When krypton [P6₃/mmc, no. 194] is calculated with SCAN+rVV10, the E − E_fcc is -0.31 meV atom⁻¹.